Task: estimate the r2SCAN result for orthorhombic Ti4MoSb [Cmmm].
Answer: calculated VBM–CBM gap 0.00 eV

Task: estimate the HSE06 result for orthorhombic BeNH [Pmn2_1].
Answer: calculated VBM–CBM gap 5.25 eV

In the lab, BiNbO4 (phase not stated) shows a band gap of 2.6 eV.
Task: estimate the HSE06 result for monoclinic BiNbO4 [P2/c].
Answer: calculated VBM–CBM gap 3.32 eV

Task: estimate the r2SCAN result for tetragonal ordered Mg0.5Zn0.5S [I-42d].
Answer: calculated VBM–CBM gap 3.40 eV

Task: estimate the HSE06 result for orthorhombic RbNbWO6 [Imma].
Answer: calculated VBM–CBM gap 4.10 eV

Q: What does HSE06 give for monoclinic ZrBr4 [P2/c]?
A: The calculated VBM–CBM gap is 3.78 eV.

Q: What does HSE06 give for tetragonal LiB3 [P4/mbm]?
A: The calculated VBM–CBM gap is 0.41 eV.

Task: estimate the G0W0 with spin-orbit coupling result for fresnoite-type Ba2TiGe2O8 [P4bm].
Answer: calculated VBM–CBM gap 6.29 eV

Task: estimate the HSE06 result for monoclinic LiZnBO3 [C2/c].
Answer: calculated VBM–CBM gap 5.48 eV

Q: What does HSE06 give for cubic KAcS2 [Fd-3m]?
A: The calculated VBM–CBM gap is 3.56 eV.

Q: What does r2SCAN give for Li2Ca(SO4)2 [C2/c]?
A: The calculated VBM–CBM gap is 6.75 eV.

Task: estimate the HSE06+D3 result for trigonal Ba3O2(CN2) [P-3m1].
Answer: calculated VBM–CBM gap 3.72 eV